DFT results

monoclinic MgGaAlSe2Te2 [C2]
functional: GGA-PBEsol
formation energy from the elements: -0.65 eV/atom

orthorhombic ZrNb2Ti3Ge2Si [Amm2]
functional: MS-B86bl
remark: doubtful: it includes the strain energy of another functional's geometry
formation energy from the elements: -0.71 eV/atom

monoclinic Ta4Se7S [Pm]
functional: PET-MAD-S 1.6 (machine-learned potential)
remark: doubtful: it includes the strain energy of another functional's geometry
formation energy from the elements: -0.96 eV/atom

La6SbBi5 [C2/m]
functional: GGA-PBEsol
formation energy from the elements: -1.09 eV/atom

tetragonal CoIr3Pt4Si4 [I-42m]
functional: GGA-PBEsol
formation energy from the elements: -0.51 eV/atom

monoclinic AcLaTl2Te3Se [Pm]
functional: HSE
formation energy from the elements: -1.40 eV/atom

Ni2Zr3Ge4 [C2/m]
functional: GGA-PBEsol
formation energy from the elements: -0.75 eV/atom

orthorhombic TiVNi2Si2Ge2 [Fmmm]
functional: r²SCAN
formation energy from the elements: -0.26 eV/atom

orthorhombic YWN3 [Cmcm]
functional: r²SCAN
formation energy from the elements: -1.20 eV/atom

tetragonal CaAu4Ag2 [I4/mmm]
functional: rev-vdW-DF2
remark: doubtful: it includes the strain energy of another functional's geometry
formation energy from the elements: -0.36 eV/atom

TiVNi2SiGe3 [C2/m]
functional: DFT-LDA
remark: doubtful: it includes the strain energy of another functional's geometry
formation energy from the elements: -0.31 eV/atom

Ag8CuSn2 [C2/m]
functional: HSE
formation energy from the elements: 0.00 eV/atom

tetragonal NiPdCu4Zn6 [I4/mmm]
functional: r²SCAN
formation energy from the elements: -0.19 eV/atom

monoclinic In2Ga2Se5Te [Cm]
functional: rVV10
formation energy from the elements: -0.42 eV/atom

rhombohedral CuAgIrBr6 [R3]
functional: r²SCAN+D3(BJ)
formation energy from the elements: -0.56 eV/atom

Zr4GeSi [P4/mcc]
functional: DFT-LDA
remark: doubtful: it includes the strain energy of another functional's geometry
formation energy from the elements: -0.80 eV/atom